Task: estimate the r²SCAN result for In2CdSrGe (I4mm).
Answer: formation energy per atom -0.35 eV/atom